karrooite (magnesium dititanate), +0.5% (001) biaxial strain / DFT-PBE / strain-induced change in total energy: 0.535 meV/atom / direction-averaged in-plane stress σ_ip (positive for tension): 1.739 GPa
Co2NiSi6 (I4/mmm), -1% (001) biaxial strain / GFN1-xTB (tight binding) / strain-induced change in total energy: 1.012 meV/atom / direction-averaged in-plane stress σ_ip (positive for tension): -1.176 GPa
WMoO6 (P4cc), +1% biaxial strain in the (001) plane, other dimensions held / DFT (LDA) (remark: doubtful: it includes the strain energy of another functional's geometry) / strain-induced change in total energy: 3.984 meV/atom
rock-salt ZnO (Fm-3m), +3% shear strain between [110] and [001] / CHGNet 0.3.0 (machine-learned potential) / strain-induced change in total energy: 1.878 meV/atom / tangential stress: 1.980 GPa